| crystal | space group | theory | ⟨d$_{NN}$⟩ (Nb site, 6-fold coordination) [Å] |
|---|---|---|---|
| Nb2ReS3Se3 | Cm | r2SCAN+rVV10 | 2.509 |
| PtMo$_2$NbSe$_8$ | P2/m | r2SCAN+rVV10 | 2.583 |
| NbTiSe$_2$Te$_2$ | C2/m | r2SCAN+D3(BJ) | 2.696 |
| SnNbZrS$_6$ | Cm | r2SCAN+D3(BJ) | 2.485 |
| Nb2P3 | C2/m | r2SCAN meta-GGA | 2.536 |